DFT results

When a neutral Se vacancy (site 1 of 3) in HfPt2S3Se3 in P3m1 (36-atom cell, from the pure elements) is calculated with rev-vdW-DF2 (remark: doubtful: it includes the strain energy of another functional's geometry), the formation energy is 1.93 eV. When a neutral N vacancy (next to 3 Hf and 3 Sc) in Hf₂InN₅Sc₂ in C2/m (30-atom cell, from the pure elements) is calculated with DFT (r2SCAN), the formation energy is 4.59 eV. When a neutral Fe self-interstitial in FeLaSi₃ in I4mm (25-atom cell, from the pure elements) is calculated with SCAN (remark: doubtful: it includes the strain energy of another functional's geometry), the formation energy is 0.72 eV. When a neutral Al self-interstitial in Al₄As₃N in C2 (48-atom cell, from the pure elements) is calculated with PET-OMAD-S (machine-learned potential), the formation energy is -0.19 eV. When a neutral Ge self-interstitial in AlGe₂O₇Y in C2 (33-atom cell, from the pure elements) is calculated with DFT (PBEsol), the formation energy is 3.64 eV. When a neutral B interstitial defect in BaP₂RhRu in I4̄m2 (25-atom cell, from the pure elements) is calculated with r2SCAN+SOC (remark: doubtful: it includes the strain energy of another functional's geometry), the formation energy is 1.12 eV. When a neutral H interstitial defect in AlAu₄ in I4/m (25-atom cell, Au-rich) is calculated with DFT (PBEsol), the formation energy is 0.68 eV. When neutral antisite Ti on the Bi sublattice in BiC₂GeTi₄ in P6̄m2 (32-atom cell, from the pure elements) is calculated with DFT (PBEsol) (remark: doubtful), the formation energy is -0.24 eV.